Calculated properties

compound; theory; remark; result
single Cu adatom at an Mg-substituted A-type step of Cu(111), with every second edge atom replaced by Mg; transition-state theory on r2SCAN+rVV10; "this method missed its lab check on barriers; the adatom is metastable, as it's lower once it enters or rearranges the surface; the added element's arrangement is assumed; only a scale, as the barrier is under 3 kT"; "intralayer hop rate per path on the terrace, 25 °C 1.1e+11 s⁻¹; intralayer hop rate per path on the terrace, 100 °C 2e+11 s⁻¹; intralayer hop rate per path on the terrace, 250 °C 3.8e+11 s⁻¹; intralayer hop rate per path on the terrace, 400 °C 5.5e+11 s⁻¹"
Mo/Rh(100), single adatom at a close-packed step; transition-state theory on r2SCAN+rVV10 with PBEsol's prefactor; "this method missed its lab check on barriers; the program warned about an electronic state; the slab's magnetism may be an artefact"; "intralayer hop rate per path on the terrace, 25 °C 1.1e-10 s⁻¹; intralayer hop rate per path on the terrace, 100 °C 3.6e-06 s⁻¹; intralayer hop rate per path on the terrace, 250 °C 0.48 s⁻¹; intralayer hop rate per path on the terrace, 400 °C 330 s⁻¹"
Cu/Al(100), single adatom at a close-packed step; transition-state theory on r2SCAN+rVV10; this method missed its lab check on barriers; "intralayer hop rate per path on the terrace, 25 °C 1e-05 s⁻¹; intralayer hop rate per path on the terrace, 100 °C 0.036 s⁻¹; intralayer hop rate per path on the terrace, 250 °C 400 s⁻¹; intralayer hop rate per path on the terrace, 400 °C 71000 s⁻¹"
individual Mo adatom at the Au(111) B-step with triangular microfacets; transition-state theory on PBEsol with r2SCAN+rVV10's prefactor; "the same calculation in r2SCAN+rVV10 missed its lab check on barriers; the adatom is metastable, as it's lower once it enters or rearranges the surface; only a scale, as the barrier is under 3 kT"; "intralayer hop rate per path on the terrace, 250 °C 1.1e+11 s⁻¹; intralayer hop rate per path on the terrace, 400 °C 1.9e+11 s⁻¹"